Simulation summary

Co3CdN [Pm-3m] | r2SCAN | enthalpy of formation 0.07 eV per atom
Sc2Cr2O7 [C2/m] | the RPA on the spins' coupling (on r2SCAN+U's orbitals) | RPA energy difference ΔE = E(AFM) − E(FM) -68 meV per magnetic atom | RPA superexchange coupling across one anion -68.3 meV
B2CoNb [Pnma] | r2SCAN | magnetic moment 0.00 μ_B/atom
alpha-quartz SiO2 [P3221] | r2SCAN | G 44 GPa | Young's modulus 96 GPa [experiment: shear modulus 29.47 GPa (quartz, single crystal, for shear mode of quartz microbalance plate, not isotropic average), Young's modulus 76 GPa (quartz, single crystal, whisker, tensile along whisker axis)]